Within RPBE//r2SCAN+rVV10, the etch reaction ZrF4(s) + 3 CH4(g) → ZrF(CH3)3(g) + 3 HF(g) of solid ZrF4 (space group C2/c) (remark: only r2SCAN+rVV10 has a lab check's verdict) is found to have an overall reaction energy per removed atom of 7.63 eV.
The reaction Fe* + 2 Cl* + H2(g) → Fe vacancy + FeHCl(g) + HCl(g) at a top Fe atom (originally bonded to 5 Cl) on FeCl2(10-14) (1.50 nm² cell) was studied in RPBE//r2SCAN+rVV10 (remark: r2SCAN+rVV10 missed its lab check on which materials etch; includes a rearrangement of the surface; its electronic state is in doubt; the vacancy's form may be peculiar to r2SCAN+rVV10), where its overall reaction energy per removed atom equals 1.85 eV.
The reaction Hf* + 4 F* + 4 Hacac(g) → Hf vacancy + Hf(acac)4(g) + 4 HF(g) at a top Hf atom (originally bonded to 5 F and 1 O) on amorphous HfO2 with 6.7 F per nm² (1.19 nm² cell) was studied in r2SCAN+rVV10 (remark: this method missed its lab check on which materials etch; one patch of a glass that a learned potential made; the surface is metastable, as it has a lower form), where its overall reaction energy per removed atom equals 4.27 eV.
Within HSE06-D3(BJ)//r2SCAN+rVV10, the reaction Al* + 3 F* + SiH4(g) → Al vacancy + AlHF2(g) + SiH3F(g) at a top Al atom (originally bonded to 5 F) on a-AlF3 (1.39 nm² cell) (remark: r2SCAN+rVV10 missed its lab check on which materials etch; one site of one small amorphous model) is found to have an overall reaction energy per removed atom of 4.37 eV.
The reaction Zr* + 4 F* + HBr(g) → Zr vacancy + ZrF3Br(g) + HF(g) at a top Zr atom (originally bonded to 6 F) on (-111) surface of β-ZrF4 (1.80 nm² cell) was studied in r2SCAN+rVV10 (remark: this method missed its lab check on which materials etch), where its overall reaction energy per removed atom equals 2.92 eV.
The reaction Al* + 3 F* + CH3OH(g) → Al vacancy + AlF2(OCH3)(g) + HF(g) at a top Al atom (originally bonded to 2 O and 2 F) on amorphous Al2O3 with 7.2 F/nm² (1.11 nm² cell) was studied in ωB97M-V//r2SCAN+rVV10 (remark: r2SCAN+rVV10 missed its lab check on which materials etch; one patch of a glass that a learned potential made; the surface is metastable, as it has a lower form), where its overall reaction energy per removed atom equals 3.62 eV.
The reaction In* + 3 F* + C2H6(g) → In vacancy + InF2(C2H5)(g) + HF(g) at a top In atom (originally bonded to 6 F) on InF3(01-12) surface (1.17 nm² cell) was studied in HSE06-D3(BJ)//r2SCAN+rVV10 (remark: r2SCAN+rVV10 missed its lab check on which materials etch), where its overall reaction energy per removed atom equals 5.20 eV.
Within HSE06-D3(BJ)//r2SCAN+rVV10, the reaction Ga* + 3 F* + 2 CH3OH(g) → Ga vacancy + GaF(OCH3)2(g) + 2 HF(g) at a top Ga atom (originally bonded to 5 F) on GaF3(01-12) at its fivefold site (2.01 nm² cell) (remark: r2SCAN+rVV10 missed its lab check on which materials etch) is found to have an overall reaction energy per removed atom of 4.69 eV.
The reaction La* + 3 F* + H2O(g) → La vacancy + LaF2(OH)(g) + HF(g) at a top La atom (originally bonded to 9 F) on LaF3(0001) surface (1.33 nm² cell) was studied in ωB97M-V//r2SCAN+rVV10 (remark: r2SCAN+rVV10 missed its lab check on which materials etch), where its overall reaction energy per removed atom equals 7.18 eV.
The etch reaction ScF3(s) + HCl(g) → ScF2Cl(g) + HF(g) of solid ScF3 (space group Pm-3m) was studied in rev-vdW-DF2//r2SCAN+rVV10 (remark: only r2SCAN+rVV10 has a lab check's verdict), where its overall reaction energy per removed atom equals 3.43 eV.
Within ωB97M-V//r2SCAN+rVV10, the etch reaction NiCl2(s) + PEt3(g) → NiCl2(PEt3)(g) of solid NiCl2 (space group R-3m) (remark: only r2SCAN+rVV10 has a lab check's verdict; a structure isn't fully relaxed; another spin state is close in energy) is found to have an overall reaction energy per removed atom of 1.17 eV.
Within RPBE//r2SCAN+rVV10, the reaction Zn* + 2 F* + 2 Htfac(g) → Zn vacancy + Zn(tfac)2(g) + 2 HF(g) (tfac = trifluoroacetylacetonate) at a top Zn atom (originally bonded to 4 F and 1 O) on fluorinated hexagonal wurtzite (P6_3mc) ZnO(10-10) with 11.9 F/nm² (1.34 nm² cell) (remark: r2SCAN+rVV10 missed its lab check on which materials etch; the surface is metastable, as it has a lower form) is found to have an overall reaction energy per removed atom of 0.84 eV.